Simulation summary

When a (100)-oriented Mo2MgO5 surface [Cmcm] (terminated by half a layer of Mo2MgO5, with Mo2MgO5 beneath, from the bulk band edges) is calculated with r²SCAN+U, the IP is 4.63 eV.

When the (20-1) surface of Ba2Ca(BO3)2 [C2/m] (ending in BO over Ba, from the bulk band edges) is calculated with r²SCAN, the IP is 5.37 eV.

We ran r²SCAN+U on the (010) surface of Rb2Mn3O4 [C2/c] (ending in 2 Rb (out of Rb2Mn2O2) over 2 O, Mn2O2 (out of Rb2Mn2O2) and Mn, from the bulk band edges) (remark: The ionisation energy lies outside the usual range, so it may be wrong) and found that its IP is 1.41 eV.

We ran HSE on the (010) surface of monoclinic Ga2S3 [Cc] (ending in Ga over GaS3, from the bulk band edges) and found that its IP is 6.67 eV.

When a (100)-oriented BaFe2P2O7F2 surface [Pmmn] (terminated by half a layer of Fe, with 2 O beneath, from the bulk band edges) is calculated with r²SCAN+U, the IP is 5.32 eV.

When a (101)-oriented CrBaF4 surface [I4/mcm] (F-terminated, with Cr beneath, from the bulk band edges) is calculated with HSE, the IP is 6.03 eV.

When a (110)-oriented stannite CdCu2GeS4 surface (terminated by half a layer of Cu, with S beneath, from the bulk band edges) is calculated with r²SCAN, the IP is 5.54 eV.

When the (001) surface of La2Ti4O11 [C2/c] (ending in 2 O over LaTiO, from the bulk band edges) is calculated with HSE, the IP is 7.22 eV.

We ran HSE on the (100) surface of Ca2MgAl2Si3O12 [P-1] (ending in 2 O (out of Si2O4) over Si2O2 (out of Si2O4) and O, from the bulk band edges) and found that its IP is 9.40 eV.

When a (110)-oriented ZnCu2SiSe2S2 surface [C2] (terminated by half a layer of Se, with Cu beneath, from the bulk band edges) is calculated with r²SCAN, the IP is 5.59 eV.

We ran r²SCAN+rVV10 on a (010)-oriented TiBa2S4 surface [P2_1/m] (S-terminated, with Ba2TiS2 beneath, from the bulk band edges) and found that its IP is 6.11 eV.

When a (172)-oriented Sn2IF3 surface [Cmcm] (terminated by Sn0.5I0.5 (out of Sn2IF3), with Sn1.5I0.5F3 (out of Sn2IF3) and Sn2IF3 beneath, from the bulk band edges) is calculated with r²SCAN, the IP is 5.70 eV.

We ran r²SCAN on a (10-10)-oriented NbKS2 surface [P6_3/mmc] (S-terminated, with KNb beneath, from the bulk band edges) and found that its IP is 3.09 eV.

When a (31-1)-oriented ordered Ba0.25Sr0.25Ca0.5Te surface [P2/m] (terminated by BaCaTe2 (out of BaSrCa2Te4), with BaSrCa2Te4 beneath, from the bulk band edges) is calculated with r²SCAN+rVV10, the IP is 4.51 eV.

When a (110)-oriented Y7LaO12 surface [C2/c] (YO2-terminated, with O beneath, from the bulk band edges) is calculated with HSE, the IP is 5.35 eV.

When the (210) surface of Cd4TeSe3 [P-43m] (ending in half a plane of Se over Cd, Te (out of TeSe) and Cd, from the bulk band edges) is calculated with r²SCAN+rVV10, the IP is 6.36 eV.

We ran HSE on a (001)-oriented Ba3BAsS7 surface [Pnma] (terminated by half a layer of S, with As beneath, from the bulk band edges) and found that its IP is 6.26 eV.

When a (010)-oriented MgNa2Cl4 surface [Pbam] (Cl-terminated, with Na beneath, from the bulk band edges) is calculated with HSE, the IP is 7.81 eV.

We ran r²SCAN+rVV10 on the (001) surface of ZnIn2SnSb4 [I-42m] (ending in half a plane of In over 2 Sb, from the bulk band edges) and found that its IP is 4.35 eV.

We ran HSE on the (11-26) surface of MgTiN2 [R-3m] (ending in N over MgTi, from the bulk band edges) and found that its IP is 4.98 eV.

When the (10-14) surface of VSiF6 [R-3] (ending in F over F and VSiF2, from the bulk band edges) is calculated with r²SCAN+U, the IP is 5.95 eV.

When a (20-1)-oriented α-Ga4GeO8 surface (O-terminated, with Ga beneath, from the bulk band edges) is calculated with HSE, the IP is 10.10 eV.

When a (110)-oriented cubic Hf3N4 surface [I-43d] (terminated by half a layer of Hf, with HfN beneath, from the bulk band edges) is calculated with r²SCAN, the IP is 3.30 eV.

We ran HSE on a (001)-oriented MnPS3 surface [C2/m] (terminated by 3 S, with P beneath, from the bulk band edges) and found that its IP is 6.67 eV.